First-principles data

Task: estimate the PET-OMAD-S (machine-learned potential) result for Ag2HgGeS4 in I-42m.
Answer: VRH shear modulus G 16.65 GPa, VRH-averaged elastic modulus E 45.93 GPa, elastic stiffness constant C$_{11}$ 75.17 GPa, elastic stiffness constant C$_{12}$ 55.97 GPa, elastic stiffness constant C$_{13}$ 56.91 GPa and elastic stiffness constant C$_{33}$ 80.73 GPa